DFT results

| crystal | symmetry | method | remark | result |
|---|---|---|---|---|
| tungsten bronze Ba3Nb4O15Zr | #100 | DFT (r2SCAN) | - | nearest neighbours (Nb–O) 1.86 Å; nearest neighbours (Zr–O) 2.03 Å; nearest neighbours (Ba–O) 2.75 Å |
| Cl6MoPb | #15 | r²SCAN+U+rVV10 | - | mean Bader basin volume (Pb) 23.1 Å³; mean Bader basin volume (Mo) 12.2 Å³; mean Bader basin volume (Cl) 28.3 Å³ |
| AgCaScSn | #216 | DFT (r2SCAN) | metallic, and in good metals electrons carry most of the heat | bulk over shear modulus 2.05; longitudinal sound speed 4.29 km/s; transverse sound speed 2.34 km/s; mean sound speed 2.61 km/s; Debye temperature 271 K; minimum lattice thermal conductivity 0.61 W/(m K) |
| BiCmS3 | #62 | DFT (r2SCAN) | - | electrons per atom (filled shells, S 3p) 4.6; band centre from the valence band top (filled shells, S 3p) -2.18 eV |
| C2H3CuN4 | P21/c | r²SCAN+rVV10 | - | electrons per atom (filled shells, H 1s) 0.5; band centre from the valence band top (filled shells, H 1s) -8.33 eV |
| BiEuLi | #62 | r²SCAN+rVV10 | - | calculated band gap with spin-orbit coupling 0.00 eV |
| GeHfTi | #139 | DFT (r2SCAN) | - | states at Fermi level with spin-orbit coupling 0.52 per eV per atom |
| AuScZr | #62 | DFT (r2SCAN) | - | quadrupole coupling size (Zr) 22.5 MHz; highest NQR line (Zr) 6.74 MHz |